Computed values

## Na2HgO2 (space group I4/mmm), (110) surface
r2SCAN+rVV10 results
VBM depth below vacuum: 4.97 eV

## orthorhombic Cs2Te (caesium telluride) (space group Pnma), (011)-oriented surface
DFT-r2SCAN results
VBM depth below vacuum: 2.81 eV
experiment: Cs2Te (Pnma): ionisation energy = 3.5 eV (photoemission threshold)

## (010) monoclinic HgZn2Se3 surface (space group Cc)
r2SCAN+rVV10 results
VBM depth below vacuum: 5.81 eV

## orthorhombic CCl2F2 (CFC-12) (space group Fdd2), (010)-oriented surface
r2SCAN+rVV10 results
VBM depth below vacuum: 8.24 eV